Simulation summary

According to LDA, PbZn3Se2Te2 (space group Amm2, #38) has an average electron effective mass of 0.28 m_e.

According to r2SCAN, Li3PSe4 (space group Pmn21, #31) (remark: doubtful) has an average electron effective mass of 0.70 m_e.

According to r2SCAN, InCdBiBr4Cl2 (space group C2, #5) has an average electron effective mass of 0.92 m_e.

At the MVS level, SrV2O6 (space group C2/m, #12) (remark: doubtful) shows an average electron effective mass of 6.31 m_e.

At the r2SCAN level, Sr2HfPtO6 (space group C2/m, #12) (remark: doubtful) shows an average electron effective mass of 0.49 m_e.

At the HISS+SOC level, AgAsO3 (space group C2/m, #12) shows an average electron effective mass of 0.35 m_e.

According to BEEF-vdW, Zn4Se2STe (space group Pm) (remark: doubtful: it relaxed to a cell whose proportions differ from the given one's by over 8%) has an average electron effective mass of 0.32 m_e.

At the r2SCAN level, MgZn4SSe4 (space group R3m, #160) shows an average electron effective mass of 0.16 m_e.